DFT results

formula	case	theory	remark	QCC C_Q for In-115 [MHz]	asymmetry parameter η of the electric field gradient tensor
low-density amorphous InGaZnO<sub>4</sub> (5.53 g/cm³)	In atom (bonded to 6 O; 3.70 Å from the defect) at interstitial H (charge -1; as H on metal; nearest metals In at 1.8 Å, In at 2.1 Å, Zn at 2.9 Å, In at 3.4 Å and In at 3.5 Å)	r2SCAN meta-GGA	such values missed their lab check, which had only other elements; a learned potential made the glass; usually not the lowest form at this charge	-192	0.27